Calculated properties

Formula; Space group; Case; Functional; Remark; Result
clean TiN(100) surface after uptake of 8.4 O atoms/nm²; -; 0.71 nm² cell; r2SCAN+rVV10; "a rebuilt layer, which a real surface needn't reach; from a provisional projection; the slab may be too thin"; "mean O-Ti ICOHP for added oxygen bonded to 2 Ti -6.00 eV; mean ICOBI per O–Ti bond, added O with 2 Ti neighbours 0.96"
the reaction CH3NC(CH3)NCH2* → CH3NC(CH3)NCH* + H* on Ru/Si-terminated CsCl-type RuSi(110); -; -; r2SCAN+rVV10//rev-vdW-DF2; not checked against measurements; ΔE of reaction with adsorbates at infinite separation 0.39 eV
Au substituted at the Ta position in non-crystalline Ru50Ta50; -; mean over sites; r2SCAN; "this method missed its lab check; a learned potential made the glass; only 2 sites gave a value; sites were chosen for an easy hop of the host's atom"; ΔE_a vs Ta self-diffusion, vacancy hop (barrier difference − binding) -0.15 eV
HfO2 (polar orthorhombic, No. 29) doped with La on 6.25% of cation sites and F on 3.12% of anion sites; -; stress-free, one quasi-random Hf30La2O62F2 cell, single domain, axis 1 the long one and 3 along the polarization as counted from fluorite; HSE06; not checked against measurements; "e33 -1.35 C/m2; e31 -2.05 C/m2; e32 -1.32 C/m2; e15 -0.36 C/m2; e24 0.56 C/m2"
P42/nmc-phase ZrO2 whose cation sites are 6.25% Cd and whose O sites are 3.12% vacant, the vacancies compensating the dopant; -; stress-free, one quasi-random Zr30Cd2O62 cell; LDA; the same calculation in r2SCAN+rVV10 missed its lab check; E − E_Pca2_1 -25.2 meV per formula unit
4H-SiC; P63mc; interstitial N atom complexed with an interstitial N atom, 4H polytype, charge +1, spin 1/2, about C1 symmetry, nucleus: Si with 4 C at 1.85 to 1.90 Å, 2.78 Å from the atom with the most spin; HSE06; "this charge is never the stable one; the isotropic part lacks core polarization"; "eigenvalue of A(²⁹Si) closest to zero -91.1 MHz; ²⁹Si A-tensor principal component of second-largest magnitude -91.4 MHz; ²⁹Si A-tensor eigenvalue of greatest magnitude -136 MHz"
metathesis reaction Co(CH2CHCH2)(CO)3 + Zn(C2H5)2 → Co(C2H5)(CO)3 + Zn(CH2CHCH2)(C2H5) in the gas phase; -; -; ωB97M-V//ωB97X-D3(BJ); "not checked against measurements; the saddle lies below the separated products"; activation enthalpy ΔH‡ at 298 K for the singlet pathway from isolated reactants 48.7 kJ/mol
gas-phase dissociation TiCl(OMe) → Ti(OMe) + Cl; -; -; PBE0-D3(BJ)//ωB97X-D3(BJ); "not checked against measurements; a ground state's spin is unsure"; 0 K bond dissociation energy 5.21 eV
adsorbed CH3CH2CH3 on Co/Si-terminated CoSi(100); -; -; rev-vdW-DF2; this method missed its lab check; "binding energy to the surface (negative if bound) -0.48 eV; formation energy with CH4(g) and H2(g) as reference states 0.85 eV"
N dangling bond bonded to three Ga in the Al2O3/GaN(0001) interfacial region; -; 1.1 Å into the GaN from interface 2, the N face, (000-1), of GaN against Al2O3, total charge 0, reaction: N• + H2 → N-H + H; HISS; "one path at one site in one model; the start was held apart, and is no minimum; the released atom ends up bonded, not free; not checked against measurements"; energy of the initial state with respect to the neutral dangling bond plus free H2 0.63 eV
the reaction CH3CH(CH3)NCH2* → CH3CH(CH3)NCH* + H* on Al/Co-terminated CoAl(110); -; -; harmonic transition-state theory on optB88-vdW//rev-vdW-DF2; the same calculation in rev-vdW-DF2 missed its lab check on barriers; "log10 of the reverse reaction rate per site in s⁻¹ at unit coverages and 300 °C 6.9; log10 of the reaction probability per incident gas molecule at 300 °C 0.0"
C2H4 on 1 ML CH3-capped Si(111) (one CH3 atop each top Si); -; coverage 0.87 per nm², reacted: C3H7 (with CH3 from the surface, on Si); HSE06-D3//r2SCAN+rVV10; "not checked against measurements; other products may be lower"; ΔE_ads, reactive, from the gas phase (exothermic < 0) -1.01 eV
a shorted capacitor of wurtzite AlN (0001) between NbO2-ended SrNbO3(001) electrodes; -; 8 cation planes thick, cubic perovskite SrNbO3 strained to fit the film, abrupt single-domain model; RPBE on r2SCAN+rVV10 geometries; "the same calculation in HSE06 missed its lab check; the electrode is strained by up to 5.7%; an electrode reconstructed"; "electron Schottky barrier height with polarization pointing away from the interface 2.14 eV; Schottky barrier for electrons Φ_Bn (P toward the contact) 1.78 eV; depth of the valence-band maximum below the electrode Fermi level (P away from the interface) 2.19 eV; hole barrier height for polarization directed toward the interface 2.55 eV"
non-crystalline In–Ga–Zn oxide with [In]:[Ga]:[Zn] = 2:1:1; -; O atom (neighbours Ga at 1.82 Å (which has 4 O), Ga at 1.87 Å (6 O), In at 2.20 Å (6 O)), defect-free, quenched sample 4, 1 eV broadening, energy scale calibrated to ZnO's measured peak; r2SCAN with a full core hole; "not checked against measurements; a learned potential made the glass"; "oxygen K-edge photoabsorption cross section at peak 1 of 3 1.04 Mb; X-ray absorption cross-section σ at the 2nd of 3 O K-edge peaks 0.79 Mb; σ_peak (O K-edge XAS, peak 3 of 3) 0.81 Mb"
first intermediate in the aqueous cleavage of the Si-N bond of SiH2(NH2)-NHSiH3 (a cluster model of hydrogen-rich nitride or polysilazane) by acid hydrolysis with H3O⁺; -; "3 further explicit waters, etchant at 1 mol/L, associative path; at this point: adduct"; B3LYP-D4/C-PCM; -; "r(Si–N_leaving) 1.744 Å; Si–O distance to the incoming group 1.907 Å; angle between the newly bound group and the leaving group at the reaction center 89 °"
Aurivillius-phase SrBi2Ta2O9; Cmc21; Nb atom occupying a Bi lattice site, with the pure elements as reservoirs; rev-vdW-DF2 with HSE06 band edges; not checked against measurements; "midgap formation energy -4.15 eV; ground-state defect charge for E_F − E_V = E_g/2 2 e"